Computed values

Within r²SCAN on r²SCAN+rVV10 geometries, an O atom (bonded to O and 2 Hf of the surface) of adsorbed atomic O on F-terminated amorphous HfO$_{2}$ (6.7 F nm⁻²) (θ = 0.84 nm⁻²) (remark: one small patch, and a learned potential made the glass; the surface is metastable, as it has a lower form; a bond of the surface opens; less sure, as electrons probably drifted into a level that the hole pulls down) is found to have a Bader atomic charge q(O) in the core-hole final state, hole charge counted of -0.38 e and an extra electrons in the adsorbate's Bader volumes with the core hole relative to the ground state (overestimate of charge transfer) of 0.72. near-interface H interstitial in GeO$_{2}$/Ge(001) (0.1 Å into the Ge from interface 2, bonded to 1 O at charge +1, bonded to 1 O at charge -1) was studied in HSE06 (remark: one site in one model; a metastable level; the H stays a proton, with its electrons on the stack's own atoms; this method missed its lab check), where its defect level for the vertical transition from charge 0 to -1, measured from the germanium valence band edge equals 0.67 eV, its structural relaxation energy after vertical charging, q = 0 to q = -1 equals 0.52 eV and its configuration coordinate displacement ΔQ for the 0/-1 transition equals 7.2 amu^½ Å. Within HSE06-D3(BJ)//r²SCAN+rVV10, the etch step (*O)2(*S)SiF + H(g) → (*O)2SiHF + *S• (H• breaking the Si-S back bond, from the Si side; S in place of one of the site's O neighbours) on α-cristobalite SiO2(101) with 4.9 single silanols per nm² (1.63 nm² cell) (remark: not checked against measurements) is found to have a reactant adsorption energy (negative if bound) of -0.03 eV and a product energy relative to the separated reactants of 0.29 eV. one excess W atom in hydrogenated a-SiN at 20 at.% H (E$_{F}$ − E$_{VBM}$ = E$_{g}$/2) was studied in DD-PBE0 on r²SCAN geometries (remark: not checked against measurements; the glass is a bond-switching model; no lower charge was tried), where its thermodynamically stable charge state equals 0.00 e. a single Ta adatom on Au(111) was studied in r²SCAN+rVV10 (remark: the adatom is metastable, as it's lower once it enters or rearranges the surface), where its energy change for site exchange with a surface atom equals -2.701 eV. Within PBEsol, the band of the bend of OH bonded to Hf and In (the lower in wavenumber of 2 such; one mode per cell) at the reacting site after the step O-HfCl3* + H2O → O-HfCl2(OH)* + HCl (earlier: HfCl4 binds at O-H and loses Cl as HCl) on amorphous InGaZnO4 with 6.9 OH per nm² (1.2 nm² cell) (remark: not checked against measurements; one small patch, and a learned potential made the glass; other bonds also changed, which the equation doesn't show; the product may have lower forms; less sure, as it couples to atoms that were held; rough, from few k-points) is found to have an IR intensity per cell summed over both in-plane directions of 110 km/mol. A Ga atom (neighbours O at 1.80, 1.89 and 1.90 Å; nearest metal Zn at 2.66 Å; 1.83 Å from the defect) with the most spin in its sphere at an O vacancy with one H 3.4 Å away (charge 0; as H on metal; the missing O was bonded to 1 Ga and 3 Zn; the metals nearest to the vacant site are Zn at 1.7 Å, Ga at 1.8 Å, Zn at 2.0 Å, In at 3.2 Å and Ga at 3.5 Å) in amorphous mixed oxide of indium, gallium and zinc in the atomic proportions 3:2:1 was studied in r2SCAN (remark: not checked against measurements; a learned potential made the glass; this method's Ga and In couplings were 30 to 70% too small in two measured radicals; the isotropic part lacks core polarization; this form is never the stable one in HSE06), where its isotropic ⁶⁹Ga hyperfine interaction A$_{iso}$ equals 1606 MHz, its principal value of A(⁶⁹Ga) with the smallest magnitude equals 1530 MHz, its principal value of A(⁶⁹Ga) with the second-largest magnitude equals 1535 MHz and its principal ⁶⁹Ga HFCC (largest in magnitude) equals 1752 MHz. Within DD-RSH-CAM, Ba on Pb's site in galena (PbS) (Fm-3m) (remark: this method missed its lab check) is found to have a sole stable charge state of 0.00 e. Within rev-vdW-DF2, an ordered monolayer of the carboxylic acid C12H22O2 (R-COOH → RCOO* + ½ H2, R = undec-10-enyl) on bare W(110) (3.54 molecules per nm², 1 per cell) (remark: not checked against measurements; a carboxylate has bent over, and binds through its carbon too) is found to have an energy of reaction per attached molecule starting from the unfunctionalised substrate and the gas (negative if downhill) of -3.13 eV and an area-normalised energy of reaction between the uncoated substrate and the vapour (negative when exothermic) of -11.1 eV/nm². Within transition-state theory on HSE06-D3(BJ)//r²SCAN+rVV10, the reaction O-AlMeCl* + O3 → O-AlCl(OOOMe)* (oxidant's insertion; following O-H* + AlMe2Cl → O-AlMeCl* + CH4; the grafted Al is bonded to one O and two OH of the surface) on hydroxyl-terminated α-Al$_{2}$O$_{3}$(0001), 15.3 bridging OH per nm² (1.37 nm² surface cell) (remark: not checked against measurements; a barrierless path may exist; a higher saddle may lie on the way; its electronic state is in doubt; one determinant describes ozone poorly; the saddle covers only a later part of the step) is found to have a log₁₀ of the first-order rate constant for crossing the barrier from the start of the path, in s⁻¹, at 100 °C of 8.7, a log₁₀ of the first-order rate constant for crossing the barrier from the start of the path, in s⁻¹, at 200 °C of 9.3, a log₁₀ of the first-order rate constant for crossing the barrier from the start of the path, in s⁻¹, at 300 °C of 9.6 and a log₁₀ of the first-order rate constant for crossing the barrier from the start of the path, in s⁻¹, at 400 °C of 9.9. the reaction Si3H8* + F* → SiH3SiH2SiH2* + HF* on Si-terminated ZrSi2(021) (axes c < a < b) was studied in harmonic transition-state theory on RPBE//rev-vdW-DF2 (remark: an adsorbed state has a lower form, perhaps behind a barrier; a pose with a barely broken bond is lower; the path may rise further; a lower path, on which other bonds change too, may exist; only an estimate, as no saddle converged), where its common logarithm of the rate constant of the forward reaction in s⁻¹ per site, at 200 °C and unit coverages equals 2.9, its common logarithm of the rate constant of the forward reaction in s⁻¹ per site, at 300 °C and unit coverages equals 4.7 and its common logarithm of the rate constant of the forward reaction in s⁻¹ per site, at 400 °C and unit coverages equals 5.9. An ordered monolayer of the sulfonic acid C4H10O3S (R-SO3H → RSO3* + ½ H2, R = butyl) on bare Ag(111) (4.63 molecules per nm², 1 per cell) was studied in rev-vdW-DF2 (remark: this kind of calculation missed its lab check), where its coating thickness t (highest atom of the surface before coating to highest atom of the monolayer, H ignored) equals 7.2 Å. Al$_{Si}$–N$_{O}$ in sinoite (disilicon dinitride oxide) (charge 0, spin 1, about C1 symmetry, nucleus: Si with 4 N at 1.69 to 1.75 Å, 1.75 Å from the atom with the most spin) was studied in DD-PBE0 on HSE06 geometries (remark: the isotropic part lacks core polarization), where its ²⁹Si a$_{iso}$ equals 25.8 MHz and its A$_{dip}$(²⁹Si) (A∥ = A$_{iso}$ + 2A_dip) equals -0.51 MHz. The reaction Mg-O + HF → Mg-F + H-O of one molecule with one Mg-O bond in amorphous MgAl2O4 (at one 1.96 Å bond picked for a low transition state, with the attacked Mg bonded to 5 O, and the leaving O to 2 Al and 1 Mg at angles of 109° and 133° to the bond) was studied in PBE0-D3(BJ) on r²SCAN+rVV10 geometries (remark: a learned potential made the glass; the attacked bond doesn't fully break), where its computed zone-centre energy gap of the cell at the reaction's saddle point equals 6.10 eV and its computed band gap E$_{g}$ of the simulation cell (Γ point, product) equals 5.88 eV. Co in place of one N atom in the top plane of the TiN(100) surface (Co relaxes off the site) was studied in BEEF-vdW on rescaled rev-vdW-DF2 geometries (remark: the same calculation in rev-vdW-DF2 missed its lab check on pure metals; a lower state may have been missed), where its substitution energy (Co taken from ferromagnetic solid Co, N returned to gaseous NH3 minus 3/2 H2) equals 2.98 eV. Within CCSD(T)//ωB97X-D3(BJ), the gas-phase ion-pair formation e⁻ + GaBr3(NHMe2) → GaBr3⁻ + HNMe2⁺ + e⁻ (remark: not checked against measurements) is found to have a thermochemical threshold at 0 K of 7.93 eV. Within r2SCAN, the (111) surface of LiF (Fm-3m) (16.1 Å slab, relaxed in the 1×1 cell, cut between atomic planes 1.15 Å apart, with Li outermost on one side and F on the other, on the side cut with F outermost, for the outermost F atom) (remark: a lower structure may be missing; may depend on the slab's thickness) is found to have an outward displacement from the ideal bulk position of -0.13 Å, a lateral displacement relative to the bulk-terminated position of 0.00 Å, a q$_{Bader}$ of -0.54 e, a nearest F–Li separation of 1.884 Å and an atomic moment μ$_{at}$ of 0.38 μB. MoO2(acac)2 adsorbed on Mo(111) (acac: acetylacetonate) was studied in detailed balance with unit sticking on optB88-vdW//rev-vdW-DF2 (remark: the same calculation in rev-vdW-DF2 missed its lab check on binding energies; some starts fell apart, so it may be short-lived), where its log10 of the rate constant for desorption in s⁻¹ at 200 °C equals -51.6, its log10 of the rate constant for desorption in s⁻¹ at 300 °C equals -38.6 and its log10 of the rate constant for desorption in s⁻¹ at 400 °C equals -29.5. the reaction Si2Cl6* → SiCl2SiCl3* + Cl* on Si-terminated NiSi2(111) precovered with 5.2 CO per nm² (1.15 nm² cell) was studied in r²SCAN+rVV10//rev-vdW-DF2 (remark: the same calculation in rev-vdW-DF2 missed its lab check on clean surfaces' barriers; the surface itself rearranges), where its activation barrier relative to the adsorbed reactant equals 1.05 eV, its transition-state energy referenced to the vapor-phase reactant equals 0.40 eV and its transition-state destabilization relative to the clean surface, both energies referenced to the gas (positive = less stable) equals 0.11 eV. H$_{3}$O⁺-assisted cleavage of the In–O bond by HF in water for the In(OH)F(H$_{2}$O)-OIn(OH)$_{2}$(H$_{2}$O) cluster model of In$_{2}$O$_{3}$ (1 M pre-complexed etchant, +3 explicit H2O, new metal-ligand bond forms first) was studied in ωB97M-V/C-PCM//B3LYP-D4 (remark: this method missed its lab check; a structure keeps a stray imaginary mode; includes the metal's uptake of water; the metal may hold too few waters; forms with a further bridge, which can be much lower, were left out), where its Gibbs energy of the second transition state relative to the separated reactants, In–O forms and In–O breaks, 25 °C equals -142.3 kJ/mol. Within HSE06 on r²SCAN geometries, a Ga atom (with a share of the trapped electrons; neighbours O at 1.88, 1.97, 2.08 and 2.08 Å; nearest metal Ga at 2.54 Å; 1.65 Å from the defect) at an O vacancy (charge 0; the missing O was bonded to 3 Ga; nearest metals Ga at 1.4 Å, Ga at 1.7 Å, Ga at 2.3 Å, Ga at 3.0 Å and Ga at 3.6 Å) in amorphous-phase Ga$_{2}$O$_{3}$ (remark: such values missed their lab check; a learned potential made the glass) is found to have a ⁷¹Ga QCC (C_Q) of -28.3 MHz and a η$_{Q}$ of 0.17. Within r²SCAN with half a core hole, an O atom (neighbours In at 2.05 Å (which has 4 O), In at 2.09 Å (5 O), In at 2.10 Å (6 O); 2.91 Å from the defect) at an O vacancy (charge 0; the missing O was bonded to 4 In; nearest metals In at 1.9 Å, In at 2.1 Å, In at 2.3 Å, In at 2.8 Å and In at 3.9 Å) in amorphous-phase In$_{2}$O$_{3}$ (1 eV broadening applied, energy calibrant: measured ZnO peak) (remark: such values missed their lab check; a learned potential made the glass; the structure isn't a minimum in HSE06; it may ionize in a larger cell) is found to have a X-ray absorption onset E$_{onset}$ at the O K edge (0.25 Mb criterion) of 530.74 eV, an E$_{centroid}$ (O K-edge XAS, 528–548 eV) of 538.46 eV, a location of the 1st of 2 maxima in the O K-edge absorption cross-section of 533.9 eV and an energy of the 2nd of 2 maxima in the oxygen K-edge X-ray absorption spectrum of 539.6 eV. Within r²SCAN ΔSCF, an O atom (neighbours Ga at 1.88 Å (which has 5 O), In at 2.07 Å (5 O), In at 2.22 Å (6 O); 3.53 Å from the defect) at an O vacancy (charge +2; the missing O was bonded to 2 In and 1 Ga; nearest metals Ga at 2.6 Å, In at 2.6 Å, In at 2.8 Å, In at 3.2 Å and In at 3.4 Å) in amorphous In-Ga oxide (In:Ga = 2:1) (remark: not checked against measurements; a learned potential made the glass; includes a lasting rearrangement of the glass; without the cell's charged background, about 0.2 eV higher per unit of positive charge) is found to have an O 1s XPS binding energy shift vs. the mean over O atoms in the defect-free film of -0.21 eV. Within RPBE//rev-vdW-DF2, Rh(C$_{2}$H$_{4}$) adsorbed on (110)-oriented, Al/Rh-terminated RhAl after predeposition of 11.9 Al atoms per nm² (surface cell area 1.01 nm²) (remark: the same calculation in rev-vdW-DF2 missed its lab check on clean surfaces) is found to have an energy of formation from Rh(s), CH$_{4}$(g) and H$_{2}$(g) of 0.45 eV and a ΔE$_{ads}$ relative to the clean surface (positive = weaker adsorption) of -1.87 eV. The removal of one surface atom as NO(g) on O-adsorbed ZrN(100) (θ = 9.5 O/nm², initially adsorbate-free surface) (0.84 nm² surface cell) was studied in r²SCAN+rVV10 (remark: not checked against measurements; a rebuilt layer, which a real surface needn't reach; an upper bound; the slab may be too thin), where its ΔE$_{rem}$ (minimum over sites found, any ligands supplied by the surface) equals 8.97 eV. A Ga atom (bonded to 5 O; 3.76 Å from the defect) at interstitial H (charge -1; as a hydroxyl; nearest metals Zn at 2.3 Å, In at 2.5 Å, Zn at 2.6 Å, In at 2.8 Å and In at 2.8 Å) in amorphous mixed oxide of indium, gallium and zinc in the atomic proportions 2:1:3 was studied in LAK on r²SCAN geometries (remark: such values missed their lab check; a learned potential made the glass; it may ionize in a larger cell; metals trap two of the electrons, and in HSE06 such forms are almost never as stable as charge +1), where its ⁷¹Ga QCC (C_Q) equals 10.4 MHz. Within ωB97M-V/C-PCM//B3LYP-D4, Si-H bond oxidation by H$_{2}$O$_{2}$ in aqueous solution (Si cluster model Si(SiH$_{3}$)$_{3}$-H) (etchant conc. 1 M, single-step oxidation, 3 added explicit H₂O) (remark: this method missed its lab check) is found to have an overall free-energy barrier ΔG‡ (25 °C, largest climb from the reactants or any earlier minimum) of 151.1 kJ/mol and a per-bond log10 TST rate (rate in s⁻¹) for 1 M etchant at T = 25 °C of -13.7. Within HSE06, Y$_{Al}$–V$_{Al}$ in AlN (aluminum nitride) (defect charge -1, total spin 1, approximate point group Cs) is found to have an integrated spin density summed over all Al sites of 0.01 electrons, an integrated spin density summed over all N sites of 1.98 electrons and an integrated spin density summed over all Y sites of 0.00 electrons. An ordered alloy with N substituting for 1 of 8 P atoms in InP (indium phosphide) (F$\bar{4}$3m) (charge-neutral In$_{8}$P$_{7}$N cell with F$\bar{4}$3m symmetry, sheared on the (111) plane in the [11$\bar{2}$] direction, remaining stresses relaxed to zero) was studied in r2SCAN, where its separation of the indium–phosphorus neighbours most extended by the load when sheared to 35% strain equals 2.752 Å. Within DD-RSH-CAM, H on P's site in GaAl3P4 (P-43m) (an ordered alloy) is found to have a shortest H–Al bond length, q = -2 of 1.70 Å and a Δr(H) from the lattice site, q = -2 of 1.69 Å. Within PBE0-D3(BJ)//ωB97X-D3(BJ), the protolytic elimination of CH$_{4}$ from In(CH$_{3}$O)$_{2}$(CH$_{3}$) + CH$_{3}$OH to form In(CH$_{3}$O)$_{3}$ in the gas phase (remark: the same calculation in ωB97M-V missed its lab check on activation energies) is found to have an enthalpy of the singlet transition state relative to the separated reactants at 298 K of 67.1 kJ/mol. Within r²SCAN on PBEsol geometries, randomly distributed substitutional Hf on Si sites in NiSi (nickel monosilicide) (Pnma) (6% of Si sites, equivalent to 3.1 per 100 total lattice sites) (remark: many defects may have changed form on relaxing) is found to have an electronic density of states at the Fermi energy, N(E$_{F}$) of 0.28 states/(eV atom).